Simulation summary

| crystal | symmetry | functional | result |
|---|---|---|---|
| Cl4CsNa2Tl | P2/m | HSE06 | transverse acoustic velocity vT in polycrystalline form 1.555 km/s; elastic-constant Debye temperature TD 166.3 K |
| CScSnZr | P-3m1 | PET-OMat-S (machine-learned potential) | c44 62.77 GPa; Poisson's ratio (Hill) 0.230; polycrystalline longitudinal sound velocity 5.639 km/s; transverse acoustic velocity vT in polycrystalline form 3.338 km/s; elastic-constant Debye temperature TD 417.8 K |
| Sr2ScTaO6 | R-3 | LC-ωPBE | calculated Eg (direct) 10.73 eV |
| FeP4 | C2221 | PBEsol+DMFT | highest long-lived on-site d-electron moment in the paramagnetic (PM) phase 0.051 μ_B; max. d-shell μ_inst 1.496 μ_B |